When hexagonal Ti2AlC(0001) on top of hexagonal WC(10-11) is calculated with r2SCAN+rVV10, the work of separation is 4.93 J/m^2, the minimum distance across the interface d_min is 2.33 Å and the Φ(Ti2AlC) − Φ(WC) is 0.614 eV.
When HfO2 with a RuTa overlayer is calculated with r²SCAN (remark: a learned potential made the glass), the work function of the metal surface exposed by separating the interface is 4.11 eV and the ideal work of separation with unrelaxed surfaces is 3.19 J/m^2.
We ran HSE06 with r2SCAN's spin-orbit shift on a bilayer with HfSSe on top of HfS3 and found that its theoretical band gap Eg of HfS3 is 1.94 eV and its theoretical band gap Eg of HfSSe is 1.41 eV.
When P-3m1 MgBe2N2(0001) on Cmcm Ta3N5(001) is calculated with r2SCAN+rVV10 with HSE06 band edges, the barrier height for holes going from MgBe2N2 to Ta3N5 is -0.235 eV and the barrier height for electrons going from Ta3N5 to MgBe2N2 is 2.96 eV.